Within harmonic transition-state theory on rev-vdW-DF2, the reaction NbF5* + Si* → NbF4* + SiF* on Si-terminated NbSi2(10-12) (remark: this method missed its lab check on barriers) is found to have a log10 of the forward reaction rate per site in s⁻¹ at unit coverages and 200 °C of 6.3, a log10 of the forward reaction rate per site in s⁻¹ at unit coverages and 300 °C of 7.4, a log10 of the forward reaction rate per site in s⁻¹ at unit coverages and 400 °C of 8.3 and a log10(k_rev/s⁻¹) at 300 °C, per site at unit coverages of -2.4. hcp Ru(11-20) with a flat, clean surface (cell cross-section parallel to the surface: 80 Å²) was studied in PBEsol + Boltzmann transport (remark: the same calculation in r2SCAN missed its lab check), where its surface diffuseness 1 − p (0 = fully specular) equals 0.617, its dρ/d(1/t) per surface in the thick-film limit, averaged over transport directions equals 4.77 μΩ cm nm, its resistivity increase due to surface scattering times film thickness, per surface, for thick films carrying current along [0001] equals 2.54 μΩ cm nm, its resistivity increase due to surface scattering times film thickness, per surface, for thick films carrying current along [11̄00] equals 7.01 μΩ cm nm, its diffuse fraction (1 − p) for the unrelaxed atomic positions, 0 for mirror-like reflection equals 0.638 and its slope of film resistivity versus inverse thickness per surface, thick-film limit, if surface scattering were fully diffuse equals 7.73 μΩ cm nm. gaseous SrI (name: strontium monoiodide) was studied in ωB97M-V//ωB97X-D3(BJ), where its weight of Sr-centered 5s orbitals in the vertical-ionization hole orbital equals 84 %, its weight of I-centered 5p orbitals in the vertical-ionization hole orbital equals 5 %, its residual weight of the vertically ionized orbital after projecting out the occupied free-atom shells equals 9 % and its rms radius of the orbital vacated by ionization without geometry relaxation equals 2.4 Å. Fe grown pseudomorphically on Au(110) was studied in PBEsol (remark: the same calculation in r2SCAN+rVV10 missed its lab check on wetting; a layer relaxed to another structure in this method; a form with a torn or sheared substrate is lower), where its energy per atom to bury the first monolayer beneath the top substrate layer equals -0.24 eV. the gas-phase ion-pair formation e⁻ + W(PH3) → W⁻ + PH3⁺ + e⁻ was studied in B2GP-PLYP-D3(BJ)//ωB97X-D3(BJ) (remark: not checked against measurements; includes a large, rough spin-orbit shift; a ground state's spin is unsure; the neutral has a lower form), where its thermodynamic threshold energy at 0 K equals 9.73 eV. Within r²SCAN, an isolated 0.84 nm thick (001) slab of NiSi (nickel monosilicide) (No. 62) (slab of 12 atomic layers cleaved to leave Si 0.59 Å above the underlying Ni plane on each face, upper face carrying an ordered array of 5.9 Cl adatoms per nm²) (remark: this method missed its lab check on elements' work functions) is found to have a work function Φ averaged over both faces of 4.86 eV. Within B3LYP-D4/C-PCM, the fourth intermediate in the aqueous cleavage of the Ge-Si bond of Ge(SiH3)F2-SiH3 (a cluster model of SiGe) by HF2⁻ (3 further explicit waters, etchant at 1 mol/L, associative path; at this point: with the bond broken and a new group on the center) is found to have a Ge-Si bond distance (bond to the leaving group) of 5.671 Å. The step edge parallel to [010] between (100) terraces of Cu (copper) (No. 225) (unreconstructed, monatomic step, from vicinal (701), terrace width 12.5 Å) was studied in RPBE on rescaled PBEsol geometries (remark: the same calculation in r2SCAN+rVV10 missed its lab check), where its formation energy per step-edge period equals 227 meV and its step formation energy β per unit length equals 61.8 meV/Å. An ordered monolayer of the thiol C2H6S (R-SH → RS* + ½ H2, R = ethyl) on bare W(110) surface was studied in rev-vdW-DF2 (remark: not checked against measurements; a small difference, which magnifies errors), where its incremental reaction energy per added molecule (3.54 → 4.04 nm⁻², negative if exothermic) equals -2.1 eV and its incremental reaction energy per added molecule (4.04 → 4.72 nm⁻², negative if exothermic) equals -2.5 eV. Within r2SCAN+rVV10, the reaction MoO2Cl2 → MoO2Cl* + Cl* at a full inhibitor layer of 3-hexyne (bound by hexyne → C6H9* + H*; 2.6 per nm²), less one molecule per cell, on bare TiSi₂ (C54) (001) (surface cell area 1.57 nm²) (remark: the slab has a lower form) is found to have a r‡(Mo–Cl) for the reacting atoms of 4.01 Å, a r‡(Mo–Si) for the reacting atoms of 3.42 Å and a r‡(Cl–Ti) for the reacting atoms of 2.29 Å. the gas-phase EI fragmentation SnO(OH) + e⁻ → [Sn(OH)]⁺ + O + 2e⁻ was studied in r2SCAN-D4//ωB97X-D3(BJ) (remark: not checked against measurements), where its thermodynamic threshold energy at 0 K equals 10.51 eV. a regular Si-Si bond with added H near the interface of Si4O5N2 on Si(001) (in the silicon, 1.0 Å away from interface 1) was studied in HISS (remark: one site in one model; shallow levels aren't counted; the passivant doesn't stay bonded at the defect; the defect moves or rebonds away from this site), where its stable charge state at the Si VBM equals 1 e and its defect charge state with the Fermi level at the Si conduction band edge equals 0.00 e. the second intermediate in the aqueous cleavage of the Si-O bond of Si(OH)3-OCH3 (a cluster model of deposited SiO2) by HF (3 further explicit waters, etchant at 1 mol/L, associative path; at this point: adduct) was studied in ωB97M-V/SMD//B3LYP-D4, where its Si–O(leaving group) Wiberg bond index equals 0.39, its q_IAO(central Si) equals 1.93 e, its q_IAO(leaving O) equals -0.58 e and its Wiberg bond index (WBI) for the new Si-F bond equals 0.52. the reaction SiH3CH3* → CH3* + SiH3* on Ru/Si-terminated CsCl-type RuSi(110) was studied in harmonic transition-state theory on optB88-vdW//rev-vdW-DF2 (remark: the same calculation in rev-vdW-DF2 missed its lab check on barriers; it probably has a faster way to split), where its log10 of the rate constant of the forward reaction in s⁻¹ at 200 °C equals -1.5, its log10 of the rate constant of the forward reaction in s⁻¹ at 300 °C equals 0.9, its log10 of the rate constant of the forward reaction in s⁻¹ at 400 °C equals 2.7, its log10(k_rev/s⁻¹) at 300 °C, per site at unit coverages equals 6.0 and its log10 γ at 300 °C, γ = reaction probability per gas-surface collision equals -2.9. Within HSE06, Mg on Al's site in zinc-blende AlP (F-43m) (charge -1) is found to have a shortest Mg–P distance around Mg (×4) of 2.47 Å and a spring constant along the Mg–P axis for each of the 4 nearest P atoms of 5.2 eV/Å². a pair of neutral C and Fe atoms in vacuum (lowest-lying state found, classical elastic scattering, repulsive part of the interaction, C initially at rest, vs. Fe lab kinetic energy) was studied in scalar-relativistic r2SCAN (remark: not checked against measurements), where its nuclear stopping cross section per target atom at a projectile energy of 565 eV equals 291 eV Å², its nuclear stopping cross section per target atom at a projectile energy of 1695 eV equals 520 eV Å², its nuclear stopping cross section per target atom at a projectile energy of 5649 eV equals 807 eV Å² and its nuclear stopping cross section per target atom at a projectile energy of 16948 eV equals 990 eV Å².